First-principles data

SnGeN2 in I-42d, at 6 GPa by DFT-LDA => density of states within about 0.2 eV of the Fermi level 0.018 states/eV per atom